First-principles data

- SiGe [P3m1]: LDA formation energy per atom 0.0 eV atom⁻¹
- Y11Ni4In9 [#65]: GGA-PBE formation energy per atom -0.6 eV atom⁻¹
- Sr2TiIrO6 [#87]: GGA-PBE formation energy per atom -2.4 eV atom⁻¹
- KNaGeF6 [#216]: PET-MAD-S 1.6+D3(BJ) (machine-learned potential) formation energy per atom -3.0 eV atom⁻¹
- Ag2In [#38]: GGA-PBE formation energy per atom 0.0 eV atom⁻¹
- GeSb2Se2Te2 [#166]: WC (remark: doubtful: it includes the strain energy of another functional's geometry) formation energy per atom 0.0 eV atom⁻¹
- TaWMo2P4 [#25]: GGA-PBEsol (remark: doubtful: it includes the strain energy of another functional's geometry) formation energy per atom -0.7 eV atom⁻¹
- Ca4PBiO [#107]: GGA-PBE formation energy per atom -1.6 eV atom⁻¹
- MgTe [F-43m]: r²SCAN formation energy per atom -1.1 eV atom⁻¹ [observed: MgTe (wurtzite, P63mc): formation enthalpy = -209.2 kJ/mol (298 K)]
- ordered Sn0.5Si0.5P0.5As0.5 [#160]: rev-vdW-DF2 formation energy per atom 0.1 eV atom⁻¹
- FeMnSbO6 [#102]: PBE+U formation energy per atom -1.8 eV atom⁻¹
- ZrMoH [#38]: GGA-PBEsol formation energy per atom -0.2 eV atom⁻¹
- ordered GaSb0.25As0.75 [#215]: rSCAN formation energy per atom -0.4 eV atom⁻¹
- Ba2TiVO6 [#123]: SCAN (remark: doubtful: it includes the strain energy of another functional's geometry) formation energy per atom -3.2 eV atom⁻¹
- Hf2SnSe6 [#71]: GGA-PBEsol (remark: doubtful: it includes the strain energy of another functional's geometry) formation energy per atom -0.7 eV atom⁻¹
- WMo4Re12Mn12 [#217]: GGA-PBE formation energy per atom -0.1 eV atom⁻¹